Crystal, Case, Functional, Remark, Core-level Zn 2p3/2 binding-energy shift (relative to the substrate's own line) [eV]
"(0001)-oriented wurtzite-phase ZnO, surface-hydroxylated to 5.6 bridging OH groups/nm²", "Zn atom (in CH3Zn; bonded to C, and to 2 O of the surface) of the adsorbed product of the step O-H* + ZnMe2 → O-ZnMe* + CH4, surface coverage 0.92 nm⁻²", PBEsol ΔSCF on r2SCAN+rVV10 geometries, "its lab check passed, but had no case like this; the slab has an unscreened polarization field; the slab's own field lowers the top's lines by roughly 0.2 eV against the substrate's; the product may have lower forms", 0.75